Calculated properties

We ran DFT-r2SCAN on F substituting for N (site 1 of 2) in Hf3CN2 (C2/c) (1 in 12) (remark: doubtful) and found that its substitution energy is 0.63 eV.
When the P_O defect (3-fold site) in magnesium metatitanate (MgTiO₃) (#12) (substituted fraction x = 1/18) is calculated with MACE-MPA-0+D3(BJ) (machine-learned potential), the substitution energy is 6.78 eV.